Simulation summary

crystal & space group & case & method & remark & result \\
\hline
HfSn2S6 & C2/m & - & GLLB-SC & doubtful & mean electron effective mass 0.69 m_e \\
BiSbTe$_3$ & - & freestanding sheet & PBE+D3(BJ) & - & electron affinity 4.40 eV \\